Calculated properties

| Formula | Space group | Case | Functional | Result |
|---|---|---|---|---|
| Sr3CaBr8 | Pm-3m, no. 221 | - | r2SCAN+rVV10 | ΔH_f -2.35 eV atom⁻¹ |
| PdTe | R3m, no. 160 | - | DFT (PBEsol) | electron-phonon resistivity at room temperature along the direction of highest conductivity 17.39 micro-ohm cm; ρ_max/ρ_min over crystal directions 3.74; ρ_ph(77 K) from Ziman's resistivity formula 6.90 micro-ohm cm; phonon-limited TCR at room temperature 0.346 % per K; Drude scattering time τ at room temperature 9.7 fs; ħω_p (PBEsol) 3.85 eV |
| MgPdAl2 | Cmcm | no spin | DFT (r2SCAN) | crystal density 4.46 g/cm³; Fermi-level density of states 0.283 per eV per atom |
| Sr3(AsO4)2 | R-3m, no. 166 | - | DFT (r2SCAN) | crystal density 4.96 g/cm³; energy relative to competing phases -162 meV/atom; cohesive energy 5.12 eV atom⁻¹ |
| Ta2Se3 | P2_1/m, no. 11 | - | DFT (r2SCAN) | volume 20.3 Å3/atom |
| MgHfH4 | P4/mmm, no. 123 | - | phonons alone in PBEsol, at 300 K | electron MFP at room temperature 10.1 nm |
| Bi12ThO20 | I23, no. 197 | - | DFT (r2SCAN) | conduction-band density of states effective mass 0.87 m₀; m*_e along the lightest axis 0.51 m₀; maximum directional electron effective mass 0.51 m₀; energy separation to the next conduction band at the CBM 0.00 eV; hole DOS mass 2.95 m₀; effective hole mass m_h* along the direction of smallest mass 1.62 m₀ |
| Zr2N2ICl | Pmmn, no. 59 | - | HSE06 with spin-orbit coupling | minimum direct gap minus fundamental gap from HSE06 with spin-orbit coupling 0.00 eV; HSE06 band gap reduction due to spin-orbit coupling 0.13 eV |